compound & system & functional & remark & out-of-plane IR intensity per cell [km/mol] \\
\hline
H-passivated Si(111) surface with one H bonded to each top-layer Si & band of the rock of CH3 bonded to Si (the highest in wavenumber of 3 such; 3 modes per cell) at the reacting site after the step Si-H* + SiMe3(NMe2) → Si-SiMe3* + HNMe2, 1.2 nm² supercell & r2SCAN+rVV10 & not checked against measurements; this method's intensities are noisy on Si and Ge, and weak ones by twofold or more; the product may have lower forms & 76 \\